Calculated properties

## YSc2AlN4 [R3m, No. 160]
GGA-PBE results
formation enthalpy: -1.6 eV atom⁻¹

## Ga4Al4P3N5 [I-42m, No. 121]
PW91 results
remark: doubtful: it includes the strain energy of another functional's geometry
formation enthalpy: -0.7 eV atom⁻¹

## ordered Ba0.5Sr0.5Au5 [P6/mmm, No. 191]
r²SCAN results
remark: doubtful: it includes the strain energy of another functional's geometry
formation enthalpy: -0.5 eV atom⁻¹

## TiNi3Al2 [P-3m1, No. 164]
GGA-PBEsol results
formation enthalpy: -0.6 eV atom⁻¹